Simulation summary

Si3C (P3m1), (11-20) surface, 10.1 Å film by GGA-PBEsol → specific surface energy 0.6 J/m^2
SrCd2Sb2(11-20) surface (P-3m1, #164), film 7.1 angstroms in thickness by r²SCAN (remark: doubtful: it includes the strain energy of another functional's geometry) → specific surface energy 0.5 J/m^2
ordered Hg0.8Zn0.2Se(11-20) surface (R3m, #160), film 4.4 angstroms in thickness by GGA-PBE → specific surface energy 0.1 J/m^2
LaSi2TaO8(100) surface (I-4m2, #119), film 3.4 angstroms in thickness by PW91 (remark: doubtful: it includes the strain energy of another functional's geometry) → specific surface energy 0.9 J/m^2